Relaxed structures from a DFT study of Co on C's site at the 90° Shockley partial in C (Fd-3m)

They can include metastable forms and reference structures, such as a clean host or a free molecule. Learned potentials proposed many of the starting structures, and made any amorphous part.

The defect in the dipole's cell (C575Co, charge -1, net moment 2 μB), relaxed in r2SCAN:
576
Lattice="12.3639 -12.4029 0.0097 13.8274 12.4029 -0.0127 0 0 10.0687" pbc="T T T"
C 12.927 -10.569 0.018
C 14.338 -10.036 0.018
C 9.919 -8.523 0.015
C 14.278 -8.492 0.013
C 11.366 -7.991 0.013
C 15.701 -7.961 0.009
C 6.922 -6.46 0.008
C 11.342 -6.439 0.01
C 15.689 -6.435 0.008
C 12.8 -5.925 0.01
C 17.13 -5.929 0.002
C 12.819 -4.38 0.008
C 17.147 -4.412 0.008
C 14.285 -3.874 0.007
C 18.594 -3.928 0.02
C 5.401 -3.843 0.003
C 9.897 -3.841 0.005
C 18.632 -2.401 0.03
C 22.831 -2.429 0.006
C 9.959 -2.287 0.008
C 14.353 -2.332 0.005
C 2.359 -1.812 0.016
C 11.475 -1.79 0.007
C 2.195 -0.246 0.034
C 11.625 -0.245 0.017
C 0.708 0.264 0.018
C 4.979 0.319 0.046
C 13.109 0.257 0.004
C 13.242 1.804 0.009
C 22.425 1.763 0.026
C 4.833 1.893 0.007
C 8.995 1.93 0.018
C 19.288 2.214 0.038
C 14.723 2.308 0.005
C 23.837 2.328 0.019
C 10.428 2.376 0.006
C 19.279 3.815 0
C 10.485 3.901 0.005
C 14.812 3.856 0
C 20.762 4.349 0
C 11.932 4.394 0.002
C 16.303 4.361 -0.006
C 7.638 5.946 -0.001
C 11.955 5.925 0.003
C 16.318 5.923 -0.002
C 9.08 6.434 0.012
C 13.401 6.439 0
C 17.786 6.458 0.004
C 9.077 7.942 0.027
C 13.383 7.981 -0.001
C 17.764 8.018 0
C 10.504 8.457 0.001
C 14.821 8.506 -0.002
C 14.757 10.053 -0.001
C 11.859 10.538 -0.006
C 20.079 -1.951 0.128
C 8.774 0.447 0.173
C 20.417 -0.485 0.433
C 7.271 0.459 0.842
C 21.907 -0.456 1.104
C 6.945 1.945 1.139
C 7.662 -3.812 1.232
C 7.673 -2.231 1.203
C 9.262 -1.739 1.249
C 18.098 -0.323 1.229
C 15.293 0.238 1.238
C 16.978 2.272 1.247
C 8.325 2.475 1.248
C 5.481 4.459 1.231
C 10.767 -10.587 1.278
C 12.185 -10.051 1.279
C 12.112 -8.504 1.272
C 16.425 -8.469 1.262
C 9.153 -8.026 1.27
C 13.546 -7.981 1.271
C 9.131 -6.449 1.265
C 13.527 -6.439 1.268
C 17.842 -6.44 1.256
C 19.285 -5.957 1.267
C 6.181 -5.937 1.266
C 10.604 -5.925 1.268
C 14.972 -5.925 1.266
C 19.292 -4.459 1.279
C 10.619 -4.365 1.266
C 14.993 -4.391 1.265
C 6.17 -4.345 1.257
C 20.724 -3.976 1.319
C 12.103 -3.86 1.267
C 16.445 -3.894 1.265
C 16.504 -2.358 1.261
C 3.128 -2.318 1.275
C 12.17 -2.314 1.267
C 22.123 -1.954 1.269
C 17.956 -1.883 1.27
C 4.588 -1.758 1.282
C 13.661 -1.809 1.262
C 13.795 -0.265 1.255
C 4.435 -0.197 1.343
C 9.514 -0.19 1.311
C 24.747 0.243 1.254
C 2.891 0.294 1.305
C 10.97 0.281 1.283
C 19.904 1.692 1.348
C 11.096 1.831 1.27
C 15.442 1.781 1.251
C 2.714 1.856 1.27
C 21.558 2.221 1.277
C 12.558 2.327 1.266
C 4.101 2.404 1.26
C 17.034 3.832 1.25
C 21.5 3.818 1.261
C 12.634 3.87 1.262
C 8.345 3.96 1.258
C 18.533 4.336 1.262
C 9.784 4.425 1.263
C 14.102 4.378 1.259
C 9.8 5.934 1.269
C 14.125 5.924 1.259
C 18.533 5.926 1.258
C 11.237 6.438 1.263
C 15.586 6.441 1.257
C 11.226 7.963 1.264
C 15.565 7.995 1.257
C 12.65 8.49 1.259
C 17.019 8.533 1.258
C 12.592 10.031 1.255
C 14.003 10.566 1.257
C 13.857 12.137 1.258
C 20.723 -2.485 1.359
C 19.556 0.149 1.471
C 7.369 -0.158 2.316
C 7.019 -1.696 2.45
C 6.205 2.471 2.436
C 12.933 -10.567 2.534
C 14.341 -10.034 2.536
C 9.911 -8.527 2.528
C 14.279 -8.493 2.529
C 11.364 -7.994 2.528
C 15.702 -7.967 2.525
C 6.919 -6.463 2.524
C 11.341 -6.441 2.526
C 15.688 -6.442 2.524
C 8.393 -5.923 2.519
C 12.8 -5.926 2.526
C 17.124 -5.939 2.519
C 12.82 -4.381 2.524
C 17.138 -4.429 2.524
C 8.396 -4.338 2.51
C 18.577 -3.964 2.529
C 14.285 -3.874 2.523
C 5.432 -3.816 2.521
C 9.891 -3.836 2.525
C 18.596 -2.479 2.539
C 22.828 -2.41 2.533
C 9.943 -2.277 2.529
C 14.353 -2.332 2.52
C 5.39 -2.217 2.514
C 2.351 -1.813 2.529
C 11.47 -1.786 2.531
C 15.818 -1.835 2.516
C 15.945 -0.286 2.5
C 24.04 -0.295 2.488
C 2.189 -0.244 2.539
C 11.62 -0.244 2.545
C 17.405 0.186 2.472
C 22.497 0.195 2.45
C 0.714 0.265 2.524
C 13.116 0.259 2.528
C 17.655 1.736 2.532
C 13.252 1.804 2.521
C 22.348 1.762 2.507
C 4.808 1.943 2.526
C 8.963 1.879 2.516
C 14.745 2.309 2.514
C 23.808 2.32 2.515
C 10.411 2.353 2.523
C 19.264 3.815 2.544
C 10.476 3.89 2.521
C 14.818 3.857 2.514
C 6.202 3.966 2.473
C 20.759 4.348 2.521
C 11.928 4.388 2.52
C 16.307 4.362 2.513
C 7.632 4.454 2.51
C 11.952 5.922 2.52
C 16.322 5.924 2.513
C 7.639 5.953 2.522
C 9.083 6.434 2.533
C 13.399 6.437 2.517
C 17.797 6.452 2.514
C 9.08 7.937 2.549
C 13.382 7.979 2.516
C 17.777 8.03 2.512
C 10.502 8.464 2.528
C 14.818 8.504 2.515
C 14.753 10.051 2.514
C 11.852 10.544 2.511
C 8.82 0.318 2.553
C 19.255 2.23 2.581
C 19.978 -1.951 2.652
C 5.029 0.447 2.698
C 19.649 -0.463 2.946
C 6.519 0.455 3.376
C 18.144 -0.451 3.613
C 21.947 -0.319 3.745
C 6.848 1.934 3.671
C 10.749 -10.588 3.785
C 12.177 -10.053 3.789
C 12.108 -8.506 3.788
C 16.424 -8.464 3.789
C 9.161 -8.008 3.786
C 13.544 -7.983 3.787
C 9.138 -6.441 3.78
C 13.525 -6.441 3.785
C 17.844 -6.439 3.775
C 6.179 -5.936 3.781
C 10.607 -5.921 3.783
C 14.969 -5.928 3.783
C 19.285 -5.95 3.789
C 10.621 -4.364 3.781
C 14.989 -4.398 3.782
C 19.292 -4.447 3.798
C 6.169 -4.347 3.776
C 20.727 -3.96 3.822
C 12.105 -3.86 3.782
C 16.436 -3.905 3.781
C 7.658 -3.812 3.767
C 16.489 -2.38 3.779
C 3.118 -2.326 3.779
C 12.174 -2.315 3.783
C 7.666 -2.228 3.75
C 17.923 -1.933 3.769
C 22.092 -1.896 3.784
C 4.557 -1.759 3.778
C 13.664 -1.809 3.779
C 9.223 -1.74 3.808
C 13.799 -0.264 3.78
C 4.286 -0.19 3.841
C 15.286 0.24 3.766
C 24.736 0.245 3.757
C 2.841 0.288 3.807
C 10.92 0.288 3.816
C 20.129 1.73 3.839
C 11.087 1.831 3.785
C 15.435 1.786 3.774
C 2.71 1.86 3.788
C 12.556 2.326 3.776
C 16.96 2.283 3.775
C 21.591 2.293 3.789
C 4.101 2.42 3.787
C 8.289 2.394 3.759
C 17.027 3.841 3.776
C 8.328 3.923 3.768
C 12.633 3.87 3.776
C 21.528 3.851 3.779
C 9.774 4.407 3.779
C 14.101 4.377 3.774
C 18.526 4.353 3.785
C 5.484 4.455 3.752
C 9.794 5.925 3.785
C 14.124 5.923 3.774
C 18.53 5.934 3.774
C 11.235 6.431 3.779
C 15.584 6.439 3.773
C 11.225 7.957 3.779
C 15.563 7.993 3.771
C 12.649 8.49 3.775
C 17.014 8.53 3.769
C 12.592 10.034 3.771
C 14.005 10.567 3.772
C 13.859 12.137 3.763
C 20.717 -2.455 3.857
C 9.368 -0.194 3.856
C 20.496 0.176 3.989
C 6.427 -0.176 4.83
C 9.915 -8.521 5.046
C 14.278 -8.492 5.047
C 11.364 -7.991 5.046
C 15.701 -7.96 5.044
C 6.922 -6.456 5.042
C 11.341 -6.439 5.043
C 15.689 -6.435 5.042
C 8.396 -5.923 5.035
C 12.799 -5.925 5.043
C 17.13 -5.929 5.036
C 12.819 -4.38 5.042
C 17.147 -4.411 5.042
C 8.402 -4.345 5.026
C 14.285 -3.874 5.04
C 5.401 -3.842 5.034
C 9.897 -3.841 5.038
C 22.825 -2.422 5.038
C 5.342 -2.288 5.026
C 9.959 -2.287 5.041
C 14.353 -2.332 5.038
C 2.359 -1.812 5.05
C 11.475 -1.79 5.039
C 15.825 -1.837 5.031
C 6.796 -1.721 4.961
C 15.988 -0.295 5
C 24.086 -0.289 5.018
C 11.625 -0.245 5.048
C 17.547 0.19 4.964
C 22.64 0.192 4.985
C 13.108 0.257 5.033
C 17.687 1.735 5.011
C 13.241 1.805 5.031
C 22.388 1.767 5.038
C 4.833 1.894 5.042
C 19.272 2.235 5.05
C 14.721 2.309 5.024
C 23.818 2.33 5.036
C 10.427 2.376 5.039
C 6.207 2.451 4.968
C 19.269 3.829 5.041
C 10.484 3.901 5.039
C 14.811 3.857 5.031
C 6.198 3.956 5.002
C 7.631 4.444 5.024
C 11.932 4.394 5.036
C 16.301 4.363 5.035
C 20.759 4.357 5.035
C 7.638 5.947 5.034
C 11.955 5.925 5.037
C 16.317 5.925 5.031
C 9.08 6.436 5.047
C 13.4 6.439 5.034
C 17.784 6.463 5.026
C 13.383 7.981 5.033
C 17.763 8.02 5.024
C 10.502 8.461 5.034
C 14.821 8.506 5.032
C 14.756 10.053 5.033
C 11.855 10.542 5.027
C 12.926 -10.568 5.052
C 14.337 -10.036 5.052
C 18.593 -3.926 5.054
C 18.63 -2.398 5.064
C 2.195 -0.245 5.068
C 0.707 0.265 5.052
C 4.979 0.319 5.081
C 8.995 1.93 5.051
C 9.076 7.945 5.061
C 20.074 -1.938 5.153
C 8.773 0.448 5.207
C 20.399 -0.458 5.45
C 7.272 0.459 5.877
C 21.895 -0.448 6.13
C 7.675 -2.229 6.236
C 6.945 1.945 6.173
C 10.754 -10.588 6.305
C 12.178 -10.052 6.308
C 12.108 -8.505 6.305
C 16.425 -8.469 6.296
C 9.149 -8.022 6.303
C 13.544 -7.982 6.305
C 9.133 -6.443 6.298
C 13.525 -6.44 6.302
C 17.842 -6.439 6.29
C 19.285 -5.956 6.301
C 6.183 -5.923 6.297
C 10.604 -5.924 6.301
C 14.97 -5.926 6.3
C 19.291 -4.456 6.313
C 10.619 -4.363 6.3
C 14.991 -4.393 6.299
C 6.171 -4.339 6.289
C 12.102 -3.861 6.301
C 16.443 -3.895 6.298
C 7.664 -3.807 6.266
C 16.5 -2.361 6.296
C 3.128 -2.318 6.308
C 12.169 -2.315 6.3
C 17.954 -1.881 6.305
C 22.116 -1.945 6.299
C 4.588 -1.758 6.316
C 13.656 -1.812 6.295
C 9.263 -1.738 6.283
C 13.788 -0.268 6.285
C 18.088 -0.322 6.272
C 9.514 -0.189 6.345
C 15.277 0.231 6.267
C 24.739 0.244 6.285
C 2.891 0.294 6.339
C 10.971 0.282 6.316
C 19.99 1.696 6.27
C 11.097 1.831 6.302
C 15.411 1.782 6.265
C 2.713 1.856 6.304
C 21.551 2.219 6.29
C 12.559 2.328 6.296
C 16.923 2.258 6.278
C 4.101 2.404 6.294
C 8.325 2.475 6.283
C 17.027 3.833 6.292
C 21.499 3.832 6.293
C 12.634 3.87 6.295
C 8.346 3.96 6.293
C 9.784 4.425 6.297
C 14.1 4.378 6.292
C 18.531 4.386 6.293
C 5.481 4.459 6.266
C 9.8 5.935 6.303
C 14.124 5.924 6.292
C 18.523 5.955 6.275
C 11.237 6.439 6.297
C 15.585 6.442 6.29
C 11.225 7.964 6.297
C 15.565 7.996 6.29
C 12.649 8.491 6.292
C 17.018 8.533 6.289
C 12.59 10.032 6.288
C 14.002 10.567 6.29
C 13.853 12.137 6.291
C 20.722 -3.968 6.351
C 20.718 -2.472 6.39
C 4.435 -0.197 6.377
C 19.549 0.17 6.513
C 7.369 -0.157 7.351
C 8.403 -4.329 7.544
C 5.39 -2.217 7.548
C 15.798 -1.851 7.55
C 7.02 -1.696 7.484
C 15.912 -0.323 7.532
C 24.037 -0.297 7.521
C 17.34 0.153 7.502
C 22.491 0.192 7.488
C 17.455 1.649 7.54
C 22.351 1.754 7.543
C 14.731 2.309 7.547
C 23.803 2.316 7.546
C 6.205 2.471 7.47
C 14.814 3.857 7.549
C 6.202 3.967 7.507
C 19.281 4.001 7.546
C 16.302 4.363 7.546
C 7.632 4.455 7.544
C 16.32 5.927 7.547
C 17.793 6.462 7.548
C 17.775 8.033 7.547
C 14.819 8.504 7.549
C 14.752 10.051 7.548
C 11.851 10.544 7.545
C 12.929 -10.568 7.567
C 14.338 -10.034 7.569
C 9.907 -8.529 7.561
C 14.278 -8.494 7.563
C 11.36 -7.996 7.562
C 15.701 -7.968 7.559
C 6.941 -6.434 7.558
C 11.339 -6.443 7.56
C 15.687 -6.442 7.558
C 8.401 -5.904 7.554
C 12.797 -5.928 7.56
C 17.124 -5.938 7.553
C 12.817 -4.384 7.559
C 17.137 -4.428 7.558
C 18.576 -3.961 7.564
C 14.279 -3.879 7.557
C 5.433 -3.813 7.556
C 9.894 -3.83 7.559
C 18.595 -2.476 7.575
C 22.827 -2.41 7.565
C 9.945 -2.275 7.564
C 14.344 -2.343 7.554
C 2.351 -1.815 7.563
C 11.47 -1.786 7.565
C 2.188 -0.245 7.573
C 11.62 -0.243 7.579
C 0.711 0.264 7.557
C 8.821 0.318 7.587
C 13.113 0.259 7.562
C 13.247 1.805 7.555
C 4.808 1.943 7.56
C 8.964 1.879 7.551
C 10.413 2.353 7.558
C 10.476 3.89 7.555
C 11.928 4.388 7.554
C 20.764 4.392 7.55
C 11.952 5.922 7.554
C 7.639 5.954 7.555
C 9.082 6.436 7.566
C 13.399 6.437 7.551
C 9.079 7.94 7.581
C 13.382 7.979 7.55
C 10.501 8.465 7.56
C 19.976 -1.944 7.688
C 5.029 0.447 7.732
Co 19.202 2.2 7.736
C 19.649 -0.448 8.002
C 6.519 0.455 8.41
C 18.133 -0.445 8.645
C 6.848 1.933 8.705
C 10.751 -10.591 8.821
C 12.176 -10.055 8.823
C 12.107 -8.507 8.822
C 16.423 -8.464 8.823
C 9.16 -8.01 8.822
C 13.543 -7.983 8.822
C 9.14 -6.44 8.815
C 13.524 -6.442 8.82
C 17.844 -6.439 8.809
C 6.183 -5.927 8.819
C 10.607 -5.921 8.818
C 14.968 -5.929 8.818
C 19.285 -5.949 8.823
C 10.622 -4.364 8.817
C 14.988 -4.399 8.817
C 19.292 -4.447 8.833
C 6.171 -4.344 8.813
C 12.104 -3.861 8.817
C 16.435 -3.906 8.816
C 7.66 -3.809 8.803
C 16.486 -2.383 8.814
C 3.118 -2.327 8.815
C 12.173 -2.316 8.818
C 7.667 -2.226 8.785
C 17.922 -1.932 8.805
C 22.101 -1.905 8.822
C 4.557 -1.76 8.813
C 13.659 -1.812 8.815
C 9.225 -1.739 8.843
C 13.793 -0.267 8.817
C 21.962 -0.342 8.794
C 15.272 0.231 8.803
C 24.737 0.243 8.792
C 2.841 0.288 8.841
C 11.089 1.831 8.822
C 15.407 1.784 8.824
C 2.709 1.86 8.821
C 12.558 2.326 8.815
C 16.911 2.266 8.802
C 4.1 2.42 8.821
C 8.29 2.394 8.793
C 17.022 3.838 8.8
C 21.528 3.846 8.816
C 8.328 3.923 8.802
C 12.633 3.869 8.812
C 9.775 4.407 8.813
C 14.101 4.376 8.809
C 18.529 4.385 8.811
C 5.484 4.455 8.787
C 9.794 5.925 8.819
C 14.124 5.923 8.809
C 18.523 5.952 8.823
C 11.236 6.431 8.813
C 15.585 6.439 8.807
C 11.225 7.956 8.813
C 15.563 7.993 8.807
C 12.65 8.489 8.809
C 17.014 8.528 8.806
C 12.593 10.033 8.805
C 14.005 10.567 8.806
C 13.86 12.136 8.797
C 20.727 -3.96 8.856
C 20.72 -2.456 8.893
C 4.286 -0.19 8.875
C 9.369 -0.194 8.891
C 10.921 0.288 8.852
C 21.638 2.273 8.861
C 20.301 1.617 9.042
C 20.538 0.134 9.082
C 6.427 -0.176 9.865
C 6.796 -1.721 9.996
C 15.988 -0.295 10.035
C 17.544 0.189 9.991
C 22.657 0.182 10.029
C 17.687 1.729 10.032
C 6.206 2.451 10.002
C 6.197 3.956 10.036
C 8.396 -5.925 10.071
C 8.402 -4.347 10.061
C 5.342 -2.289 10.062
C 15.825 -1.837 10.066
C 24.095 -0.293 10.056
C 7.631 4.444 10.058
